r2SCAN run on Zn2InAl2 [I4/mmm] finished: 450 nm reflectance = 82 %, 550 nm reflectance = 79 %, 633 nm reflectance = 74 %, 650 nm reflectance = 74 %
r2SCAN+rVV10 run on ReAgCl4 [P-1] finished: in-plane electron effective mass = 4.1 m_e, electron DOS mass mde = 6.2 m_e, effective density of states in the conduction band at 300 K = 3.8e+20 per cm³, gap to the next-higher conduction band in the same spin channel = 0.95 eV, hole effective mass mp* = 3.1 m_e, in-plane hole effective mass = 2.7 m_e